Computed values

When the point defect La(Al) in CuAl₂ [I4/mcm, tetragonal] (rich limits set by the pure elements or spontaneous vacancies, ignoring other compounds) is calculated with RPBE on r2SCAN geometries (remark: not checked against measurements), the La impurity formation energy in the Cu-rich limit, referenced to bulk La is -0.33 eV and the La impurity formation energy in the Al-rich limit, referenced to bulk La is -0.10 eV.
We ran r²SCAN on V on W's site in W2N [I41/amd] (remark: not checked against measurements; the host's order may not be its lowest; the ideal crystal is unstable in this method) and found that its defect formation energy of dissolved V, chemical potentials fixed by bulk V and bulk W is -1.57 eV.
When interstitial Zr in amorphous HfO₂ (charge +4, Fermi level at mid-gap, mean over cells' lowest sites) is calculated with r²SCAN (remark: not checked against measurements; a learned potential made the glass), the insertion energy relative to bulk Zr is -3.87 eV and the solution energy referenced to the isolated Zr atom is -9.54 eV.
When the point defect Ru(Si) in RhSi [Pnma, orthorhombic] is calculated with RPBE on r2SCAN geometries (remark: not checked against measurements), the defect formation energy of dissolved Ru, chemical potentials fixed by bulk Ru and bulk Si is 3.71 eV.